With r²SCAN, we obtain for ScRhIrSi2 [I-4m2] a reflectance (450 nm) of 42 %, a reflectance (550 nm) of 51 %, a reflectance (633 nm) of 52 % and a reflectance (650 nm) of 53 %. With r2SCAN+U, we obtain for NiScGaO4 [Imma] an energy above hull of 29 meV/atom and a density of 5.20 g/cm³. With r2SCAN + spin-orbit coupling, we obtain for Ba3GeO5 [R3m] a valence spin splitting of 0.00 meV and a conduction spin splitting of 0.00 meV. With r²SCAN, we obtain for Sc2PdCu [Fm-3m] an electrons per atom (filled shells, Sc 3d) of 1.8, a band centre from the Fermi level (filled shells, Sc 3d) of -2.14 eV, an electrons per atom (filled shells, Pd 4d) of 9.3, a band centre from the Fermi level (filled shells, Pd 4d) of -3.77 eV, an electrons per atom (filled shells, Cu 3d) of 9.7 and a band centre from the Fermi level (filled shells, Cu 3d) of -3.28 eV. With r²SCAN, we obtain for ZnGaAl3 [P21/m] an interband ε2 (3 eV) of 5.6 and an interband ε2 (5 eV) of 1.3. With r²SCAN, we obtain for Sc2HfRh3Si3 [Amm2] an electrons per atom (filled shells, Sc 3d) of 1.9, a band centre from the Fermi level (filled shells, Sc 3d) of -2.39 eV, an electrons per atom (filled shells, Hf 5d) of 3.0, a band centre from the Fermi level (filled shells, Hf 5d) of -2.88 eV, an electrons per atom (filled shells, Rh 4d) of 8.3 and a band centre from the Fermi level (filled shells, Rh 4d) of -3.17 eV. With r2SCAN shifted to the HSE06 gap, we obtain for NaBN2H6 [P21/c] a refractive index at long wavelengths of 1.56, an electronic permittivity of 2.44, a refractive index at 589 nm of 1.58, a birefringence at long wavelengths of 0.041, a birefringence at 589 nm of 0.041 and a Abbe number of 46. With r2SCAN+rVV10, we obtain for Ba13Sn8Si6P22 [I-42m] a field gradient Vzz (Sn) of -17.1 ×10²¹ V/m² and a field gradient's asymmetry (Sn) of 0.30. Calculations on DyMn2O5 [Pbam] with r2SCAN+U yield a formation energy of -2.69 eV per atom. With HSE06, we obtain for Rb2LiLuBr6 [Fm-3m] a computed least direct gap of 5.56 eV, a computed band gap with spin-orbit coupling of 5.46 eV and a computed least direct gap with spin-orbit coupling of 5.46 eV. Calculations on C15H13ClN2O2 [P-1] with r2SCAN+rVV10 yield an electron mass (at 5° from [111]) of 2.6 m_e, an electron mass (at 10° from [1−11]) of 20 m_e and an electron mass (at 21° from a) of 48 m_e. Calculations on Ca8Pd2Zn [Cm] with r²SCAN yield a field gradient Vzz (Pd) of -4.91 ×10²¹ V/m², a field gradient's asymmetry (Pd) of 0.35, a quadrupole coupling size (Pd) of 78.4 MHz, a highest NQR line (Pd) of 23.0 MHz, a field gradient Vzz (Zn) of -1.13 ×10²¹ V/m² and a field gradient's asymmetry (Zn) of 0.38. With r²SCAN, we obtain for PdAgZn4 [Cmmm] a states at the Fermi level per eV per atom of its element (Pd 4d) of 0.15, a states at the Fermi level per eV per atom of its element (Ag 4d) of 0.032 and a states at the Fermi level per eV per atom of its element (Zn 3d) of 0.005. With r²SCAN, we obtain for K3TmNb2O8 [P-3m1] (remark: 4f levels left out) a computed least direct gap of 4.99 eV. Calculations on Ba3Pd2In9 [Immm] with r²SCAN yield a mean Bader charge (Ba) of 1.20 e, a mean Bader charge (Pd) of -0.78 e and a mean Bader charge (In) of -0.23 e. Calculations on LuAlCO [P63mc] with r²SCAN yield a mean Bader charge (Lu) of 2.00 e, a mean Bader charge (Al) of 2.38 e, a mean Bader charge (C) of -2.80 e and a mean Bader charge (O) of -1.58 e. With r²SCAN, we obtain for CeCd3P3 [P63/mmc] an electron effective mass of 8.20 electron masses. With r2SCAN+U, we obtain for Ca2Co3O8 [P-1] an electron density of states mass of 14 m_e, an effective density of conduction states at 300 K of 1.3e+21 per cm³, a distance to the next conduction band of its spin of 0.15 eV, a distance to the conduction bottom of the other spin of 0.08 eV, a hole mass of 3.8 m_e and a hole density of states mass of 2.7 m_e. With r2SCAN shifted to the HSE06 gap, we obtain for LiVO2(IO3)2 [P21/c] a refractive index at long wavelengths of 2.11, an electronic permittivity of 4.47, a refractive index at 589 nm of 2.19, a birefringence at long wavelengths of 0.241, a birefringence at 589 nm of 0.275 and a Abbe number of 21. Calculations on NiFeCrO4 [P21] with r2SCAN+U yield an electron density of states mass of 5.4 m_e, an effective density of conduction states at 300 K of 3.2e+20 per cm³, a distance to the next conduction band of its spin of 0.00 eV, a distance to the conduction bottom of the other spin of 0.54 eV, a hole mass of 6.0 m_e and a hole density of states mass of 4.1 m_e. Calculations on Ba3GeO [Pm-3m] with r2SCAN+rVV10 yield a bulk over shear modulus of 1.53, a longitudinal sound speed of 3.90 km/s, a transverse sound speed of 2.31 km/s, a mean sound speed of 2.56 km/s, a Debye temperature of 244 K and a minimum lattice thermal conductivity of 0.49 W/(m K). With r²SCAN, we obtain for CaPd2Al [Pmmn] a permittivity at 633 nm (ε1) of -9.2 and a permittivity at 633 nm (ε2) of 9.6. With r²SCAN, we obtain for NiSi [C2/m] a field gradient Vzz (Ni) of 1.39 ×10²¹ V/m², a field gradient's asymmetry (Ni) of 0.42, a quadrupole coupling size (Ni) of 5.43 MHz, a highest NQR line (Ni) of 2.79 MHz, a field gradient Vzz (Si) of 2.97 ×10²¹ V/m² and a field gradient's asymmetry (Si) of 0.82. With r²SCAN, we obtain for IrInSn2 [Cmcm] a computed band gap of 0.00 eV. With r²SCAN, we obtain for ZrTiCu2Sn4 [P4mm] a mean Bader basin volume (Zr) of 16.1 Å³, a mean Bader basin volume (Ti) of 12.4 Å³, a mean Bader basin volume (Cu) of 14.9 Å³ and a mean Bader basin volume (Sn) of 24.1 Å³. Calculations on C14H16O8S [P21] with r2SCAN+rVV10 yield an electron mass (along a) of 1.5 m_e and an electron mass (along b) of 28 m_e. Calculations on Th7Te12 [P-6] with r2SCAN+rVV10 yield a magnetisation of 0.003 T and a spin polarisation at Fermi level of 18 %. Calculations on CuP4Se3Cl [P21/c] with r2SCAN+rVV10 yield an elastic constant (C46) of -0.1 GPa. With r²SCAN, we obtain for Y8PtAs3Se4 [R-3m] a magnetic moment of 0.04 μB per atom. Calculations on C2H6N3O4PS [Cc] with HSE06 yield a computed least direct gap of 4.94 eV and a computed band gap with spin-orbit coupling of 4.92 eV. Calculations on C7H5NO4 [P-1] with r2SCAN+rVV10 yield an electron mass (at 19° from [1−11]) of 2.2 m_e, an electron mass (at 10° from [110]) of 3.9 m_e and an electron mass (at 19° from [10−1]) of 8.5 m_e. With r2SCAN+rVV10 shifted to the HSE06 gap, we obtain for Cs2KAt3 [P-3m1] a refractive index at long wavelengths of 1.79, an electronic permittivity of 3.20, a refractive index at 589 nm of 1.84, a birefringence at long wavelengths of 0.006, a birefringence at 589 nm of 0.007 and a Abbe number of 20.